[r²SCAN] Hf2TiO6 in P42/mnm, Sb substituting for Ti, 1 in 4: lattice parameter a = 4.775 Å, lattice parameter c = 9.489 Å, mean dopant-site bond length (CN = 6) = 2.063 Å, relative change in mean atomic volume = 1.746 %